* rhombohedral SrAl$_{2}$Sb$_{2}$ (strontium aluminum antimonide) in R$\bar{3}$m, No. 166, at 600 K: r2SCAN+rVV10 50% thermal conductivity accumulation frequency at 100 nm grain size 69 cm⁻¹, 90% thermal conductivity accumulation frequency at 100 nm grain size 108 cm⁻¹
* InTe in R3m: r2SCAN+rVV10 square root of the per-axis mean-square displacement (MSD) of In at 298 K 0.137 Å, square root of the per-axis mean-square displacement (MSD) of Te at 298 K 0.130 Å
* h-boron nitride: r2SCAN+rVV10 pressure derivative of the highest mode frequency 4.5 cm-1/GPa, mode Grüneisen parameter γ(ω$_{max}$) 0.12, smallest Gruneisen parameter of phonon modes at 50 cm-1 and above -0.36, B$_{0}$ 35 GPa; vs lab value: bulk modulus 36.5 GPa (hexagonal)
* monoclinic silver ferrite in C2/c, No. 15: r2SCAN+U average on-site force constant of Ag 134 N/m, average on-site force constant of Fe 212 N/m, average on-site force constant of O 173 N/m
* YAuTe2 in Amm2, holes: r2SCAN + SOC (remark: The undoped crystal's own electrons and holes change the coefficient by 10 μV/K or more up to 10²¹ per cm³ at 300 K, up to 10²¹ at 600 K and up to 10²¹ at 900 K, and the second set's often at heavier doping and lower temperature too. Those values, of which some even have their sign reversed, hang on the overlap, and on giving electrons and holes the same relaxation time. r2SCAN can close a real gap. HSE06 gives these bands no gap) S (600 K, doping 1e+18 cm⁻³) -3 μV K⁻¹, S (600 K, doping 1e+19 cm⁻³) -3 μV K⁻¹, S (600 K, doping 1e+20 cm⁻³) -3 μV K⁻¹, S (600 K, doping 1e+21 cm⁻³) -5 μV K⁻¹
* trigonal CsHgBr$_{3}$ (cesium mercury bromide) in P3$_{1}$21, No. 152: r2SCAN and r2SCAN+rVV10 largest component of the Pockels tensor 3.43 pm/V, (n³r)_max 26.9 pm/V, largest n³r divided by the dielectric constant along the field 2.06 pm/V
* triclinic InPO$_{4}$·H$_{2}$O in P$\bar{1}$, No. 2, mobile electrons: HSE06 + SOC S (900 K, doping 1e+18 cm⁻³) -538 μV K⁻¹, S (900 K, doping 1e+19 cm⁻³) -342 μV K⁻¹, S (900 K, doping 1e+20 cm⁻³) -159 μV K⁻¹
* α-beryllium sulfate: r2SCAN meta-GGA Be-projected mean phonon frequency 660 cm⁻¹, S-projected mean phonon frequency 712 cm⁻¹, O-projected mean phonon frequency 557 cm⁻¹